pair of neutral Mn and Au atoms in vacuum, unrestricted formalism, lowest electronic state obtained / scalar-relativistic r²SCAN / ⟨S**2⟩ at r = 0.7 Å: 2.05 / ⟨S**2⟩ at r = 0.8 Å: 2.04 / ⟨S**2⟩ at r = 0.9 Å: 2.04 / ⟨S**2⟩ at r = 1 Å: 2.03 / ⟨S**2⟩ at r = 1.1 Å: 2.03 / ⟨S**2⟩ at r = 1.2 Å: 2.01
(Mg, Si) co-doped layered hexagonal AlN with 16.7% Mg and 16.7% Si on the cation sites, layers held flat, stress-free, Al32Mg8Si8N48 SQS supercell, one configuration / HSE06 on r²SCAN+rVV10 geometries (remark: not checked against measurements) / valence band offset relative to the wurtzite phase (anion-aligned): 0.34 eV / E_CBM − E_CBM(wurtzite), aligned at the anions: 0.21 eV
aqueous conversion of [Y(NO3)(H2O)7]²⁺ (dodecahedral, singlet, ligand bound by 1 O) to [Y(NO3)(H2O)6]²⁺ (dodecahedral, singlet, ligand bound by 2 O), balanced by liquid water; ligand, in any protonation state: nitrate / ωB97M-V/SMD//B3LYP-D4 with 12 explicit outer waters and a learned potential's vibrations (remark: not checked against measurements; unsure by about 10 kJ/mol) / Gibbs energy change under standard-state conditions at 25 °C: 20.0 kJ/mol
clean Si(001)-(2×1), reaction SiH2Cl2(g) → SiHCl2* + H* (dissociative adsorption) at the two atoms of one dimer (bare Si and bare Si), A = 2.36 nm² per surface cell / transition-state theory on HSE06-D3(BJ)//r²SCAN+rVV10 (remark: r2SCAN+rVV10 missed its lab check on barriers) / log₁₀ of the rate of crossing the barrier from the gas, per free site, in s⁻¹, at p = 1 Torr and T = 400 °C: 3.6 / log₁₀ of the rate of crossing the barrier from the gas, per free site, in s⁻¹, at p = 1 Torr and T = 600 °C: 3.1 / log₁₀ of the rate of crossing the barrier from the gas, per free site, in s⁻¹, at p = 1 Torr and T = 800 °C: 2.9 / log₁₀ of the rate of crossing the barrier from the gas, per free site, in s⁻¹, at p = 1 Torr and T = 1000 °C: 2.7 / log10 of the surface reaction rate constant in s⁻¹, starting from the adsorbed state, at 400 °C: 11.0 / log10 of the surface reaction rate constant in s⁻¹, starting from the adsorbed state, at 600 °C: 11.3
isolated slab with 8 metal-atom layers built from bulk ferroelectric Pca21 Hf0.5Zr0.5O2 in the (011) orientation, spontaneous polarization along c, Hf/Zr/Hf/Zr plane sequence, top and bottom surfaces each with 1 HCl added per 37 Å² / one-shot HSE06 on r²SCAN+rVV10 orbitals and geometries (remark: this method missed its lab check; it may have no barrier to the lower form; sensitive to the arrangement of H; only metastable; the k-mesh can miss a band edge) / IE from the bulk valence band edge (P⁺ face): 7.42 eV / ionisation potential from the bulk valence band maximum at the negatively polarised face: 10.03 eV
Re solute atom at the Σ9 (114) symmetric tilt grain boundary about the [1-10] axis in body-centred cubic Mo, one solute per 0.84 nm² of boundary area / r²SCAN (remark: this method missed its lab check) / lowest segregation energy, referenced to a substitutional site in bulk Mo (negative values favour segregation): -0.56 eV
amorphous oxide with a metal composition of In:Ga:Zn = 2:2:1, H atom (of a hydroxyl; nearest O at 0.971 and 2.12 Å; its O has Zn at 2.02 Å (which has 4 O), Ga at 2.03 Å (5 O), In at 2.30 Å (6 O)) at interstitial H (charge +1; as a hydroxyl; nearest metals Ga at 2.4 Å, In at 2.5 Å, Ga at 2.5 Å, Zn at 2.6 Å and Ga at 2.9 Å) / HSE06 on r²SCAN geometries (remark: such values missed their lab check, which had only other elements; a learned potential made the glass) / ²H NMR quadrupolar coupling parameter C_Q: 0.276 MHz / quadrupolar asymmetry parameter η_Q: 0.06
reaction Nb(N(CH3)2)5* + H* → Nb(N(CH3)2)4* + HN(CH3)2* on Si-terminated NbSi2(10-12) / optB88-vdW//rev-vdW-DF2 (remark: the same calculation in rev-vdW-DF2 missed its lab check; the saddle is only one stage's, and another may be higher; DFT didn't follow the whole path) / E_act vs. separately adsorbed reactants: 0.53 eV
gaseous CrH⁺, quintet, cation of: chromium monohydride / ωB97X-D3(BJ) / Cr–H separation: 1.596 Å
Hf0.5Zr0.5O2 (T phase, P42/nmc symmetry), ε_xx = ε_yy = -3% referred to the polar phase's (101) plane, this phase's own lowest-energy orientation, one SQS realization, Hf16Zr16O64 / PBEsol (remark: not checked against measurements) / shortest pseudocubic lattice parameter: 4.883 Å / intermediate pseudo-cubic cell parameter: 5.098 Å / longest pseudocubic lattice parameter: 5.208 Å
substitutional Zn at a top-layer Si site of the Si-terminated TaSi2(10-12) surface / rev-vdW-DF2 (remark: this method missed its lab check on pure metals) / substitution energy of Zn for Si relative to bulk Zn and bulk Si: 1.06 eV / impurity segregation energy, E(this site) − E(same site type 4.2 Å deep): 0.04 eV
amorphous In-Ga-Zn oxide (In:Ga:Zn = 3:1:1), Zn atom (neighbours O at 2.04, 2.08, 2.11 and 2.13 Å; H at 1.67 Å; nearest metal Zn at 2.92 Å; 1.67 Å from the defect) at interstitial H (charge -1; as H on metal; nearest metals Zn at 1.7 Å, In at 1.9 Å, In at 3.0 Å, In at 3.3 Å and Ga at 3.4 Å) / r²SCAN ΔSCF (remark: not checked against measurements; a learned potential made the glass; usually not the lowest form at this charge; without the cell's charged background, about 0.2 eV higher per unit of positive charge) / E_B(Zn 2p) − ⟨E_B(Zn 2p, defect-free film)⟩: 0.37 eV